Calculations on dissociation of adsorbed CO2 into CO* and O* on the Al/Co-terminated (110) surface of CoAl at a CO precoverage of 6.6 nm⁻² (simulation cell of 0.91 nm² in the surface plane) with harmonic transition-state theory on r2SCAN+rVV10//rev-vdW-DF2 (remark: the same calculation in rev-vdW-DF2 missed its lab check on clean surfaces' barriers; the layer rearranges into a higher form than its reference, and a lower one may exist; any barrier to entering the layer is left out; the slab's lower magnetic state isn't used) yield a log10(reaction probability per collision from the gas) at 300 °C, site blocking by the layer ignored of 0.0.
Calculations on the reaction Si3H8* → SiH3SiH2* + SiH3* on Si-terminated tetragonal MoSi2(112) precovered with 1.8 C6H6 per nm² (1.65 nm² cell) with harmonic transition-state theory on RPBE//rev-vdW-DF2 (remark: only an estimate, as no saddle converged) yield a log10(reaction probability per collision from the gas) at 300 °C, site blocking by the layer ignored of -15.6.
Calculations on the reaction Ir(MeCp)(chd)* → Ir(MeCp)* + chd* on Ir(211) precovered with 7.7 O per nm² (1.82 nm² cell, chd: 1,3-cyclohexadiene) with harmonic transition-state theory on rev-vdW-DF2 (remark: this method missed its lab check on clean surfaces' barriers; the barrier may be far too high, as the path may not begin at the reactant's lowest pose; any barrier to entering the layer is left out; DFT didn't follow the whole path; may be too fast, as any rise to the separated fragments isn't counted) yield a log10(reaction probability per collision from the gas) at 300 °C, site blocking by the layer ignored of 0.0.
Calculations on the reaction Ni(acac)2* → Ni(CH3C(O)CC(CH3)O)(acac)* + H* on Al/Ni-terminated NiAl(110) precovered with 4.9 C2H5 per nm² (1.64 nm² cell, acac: acetylacetonate) with harmonic transition-state theory on RPBE//rev-vdW-DF2 (remark: may be too fast, as any rise to the separated fragments isn't counted) yield a log10(reaction probability per collision from the gas) at 300 °C, site blocking by the layer ignored of -48.7.
With harmonic transition-state theory on rev-vdW-DF2, we obtain for the reaction AlH(CH3)2* → Al(CH3)2* + H* on Al-terminated RuAl(100) precovered with 11.2 CO per nm² (simulation cell of 1.07 nm² in the surface plane) (remark: this method missed its lab check on clean surfaces' barriers; the surface itself rearranges; the layer rearranges into a higher form than its reference, and a lower one may exist) a log10(reaction probability per collision from the gas) at 300 °C, site blocking by the layer ignored of -16.9.
With harmonic transition-state theory on r2SCAN+rVV10//rev-vdW-DF2, we obtain for the dissociation of adsorbed CH3CH(CH3)OH into adsorbed CH3C(CH3)OH and H on the Rh(111) surface precovered with 1.9 MeCp ligands per nm² (simulation cell of 1.57 nm² in the surface plane) (remark: the same calculation in rev-vdW-DF2 missed its lab check on clean surfaces' barriers; any barrier to entering the layer is left out; the slab's lower magnetic state isn't used; may be too fast, as any rise to the separated fragments isn't counted) a log10(reaction probability per collision from the gas) at 300 °C, site blocking by the layer ignored of -2.0.
With harmonic transition-state theory on optB88-vdW//rev-vdW-DF2, we obtain for the reaction N2H4* → 2 NH2* on Ru(10-15) precovered with 0.6 cymene per nm² (1.69 nm² cell, cymene: p-cymene) (remark: the same calculation in rev-vdW-DF2 missed its lab check on clean surfaces' barriers; the search may have missed a lower arrangement of the layer; any barrier to entering the layer is left out) a log10(reaction probability per collision from the gas) at 300 °C, site blocking by the layer ignored of 0.0.
With harmonic transition-state theory on RPBE//rev-vdW-DF2, we obtain for the reaction CO* → C* + O* on Mo(321) precovered with 9.0 CO per nm² (1.11 nm² cell) (remark: the layer has a lower arrangement that the search missed; the surface itself rearranges; counts from the reactant's rearranged layer; the search may have missed a lower arrangement of the layer; any barrier to entering the layer is left out; no saddle was found on the path) a log10(reaction probability per collision from the gas) at 300 °C, site blocking by the layer ignored of 0.0.
Calculations on the reaction SiH2I2* → SiH2I* + I* on Si-terminated Mo3Si(110) precovered with 3.0 CO per nm² (simulation cell of 1.35 nm² in the surface plane) with harmonic transition-state theory on rev-vdW-DF2 (remark: this method missed its lab check on clean surfaces' barriers) yield a log10(reaction probability per collision from the gas) at 300 °C, site blocking by the layer ignored of 0.0.
With harmonic transition-state theory on rev-vdW-DF2, we obtain for the reaction Ti(CH3CH(CH3)O)4* → Ti(CH3CH(CH3)O)3* + CH3CH(CH3)O* on Si-terminated C54-TiSi2(111) precovered with 7.7 CH3 per nm² (simulation cell of 1.82 nm² in the surface plane) (remark: this method missed its lab check on clean surfaces' barriers; the surface itself rearranges; the layer rearranges into a higher form than its reference, and a lower one may exist; a lower path, on which other bonds change too, may exist; may be too fast, as any rise to the separated fragments isn't counted) a log10(reaction probability per collision from the gas) at 300 °C, site blocking by the layer ignored of -28.0.
Calculations on the reaction Ni(CH2CHCH2)(Cp)* → Ni(CH2CHCH2)* + (Cp)* on Ni/Si-terminated NiSi(111) precovered with 2.6 N(CH3)2 per nm² (simulation cell of 1.16 nm² in the surface plane) with harmonic transition-state theory on RPBE//rev-vdW-DF2 (remark: the barrier may be too high, as the path starts above the reactants' lowest state; the layer rearranges into a higher form than its reference, and a lower one may exist; any barrier to entering the layer is left out; may be too fast, as any rise to the separated fragments isn't counted) yield a log10(reaction probability per collision from the gas) at 300 °C, site blocking by the layer ignored of -21.3.
Calculations on the reaction AlH3(N(CH3)3)* → AlH2(N(CH3)3)* + H* on Al-terminated Al3Ti(110) precovered with 17.9 Ti per nm² (1.4 nm² cell) with harmonic transition-state theory on r2SCAN+rVV10//rev-vdW-DF2 (remark: the same calculation in rev-vdW-DF2 missed its lab check on clean surfaces' barriers; the surface itself rearranges; the program warned about an electronic state; may be too fast, as any rise to the separated fragments isn't counted) yield a log10 of the reactive uptake coefficient per gas-surface collision at T = 300 °C of 0.0.
Calculations on the reaction SiH3N(CH3)2* → SiH2N(CH3)2* + H* on Si-terminated NiSi2(111) precovered with 7.8 CO per nm² (simulation cell of 1.15 nm² in the surface plane) with harmonic transition-state theory on rev-vdW-DF2 (remark: this method missed its lab check on clean surfaces' barriers; the layer has a lower arrangement that the search missed; the layer is metastable; any barrier to entering the layer is left out; may be too fast, as any rise to the separated fragments isn't counted) yield a log10(reaction probability per collision from the gas) at 300 °C, site blocking by the layer ignored of -6.4.
With harmonic transition-state theory on RPBE//rev-vdW-DF2, we obtain for the reaction AlI3* → AlI2* + I* on Al-terminated Al3Ta(110) precovered with 3.6 N(CH3)2 per nm² (1.4 nm² cell) (remark: the layer rearranges into a higher form than its reference, and a lower one may exist; no saddle, and the path may rise further; may be too fast, as any rise to the separated fragments isn't counted) a log10(reaction probability per collision from the gas) at 300 °C, site blocking by the layer ignored of -20.8.
Calculations on the reaction SiH3Cl* → SiH3* + Cl* on Ni-terminated δ-Ni2Si(100) (axes b < a < c) precovered with 2.9 PF3 per nm² (1.05 nm² cell) with harmonic transition-state theory on r2SCAN+rVV10//rev-vdW-DF2 (remark: the same calculation in rev-vdW-DF2 missed its lab check on clean surfaces' barriers; the barrier may be too high, as the path starts above the reactants' lowest state; the layer rearranges into a higher form than its reference, and a lower one may exist) yield a log10(reaction probability per collision from the gas) at 300 °C, site blocking by the layer ignored of 0.0.